Calculated properties

compound	space group	method	result
sodium tungsten nitride Na3WN3	Cc	r2SCAN	density 4.60 g/cm³; energy above competing phases -59 meV/atom; cohesive energy 4.26 eV/atom
silver zinc gallium telluride AgZn2GaTe4	Cm	r2SCAN+rVV10	net magnetic moment 0.0 μB per atom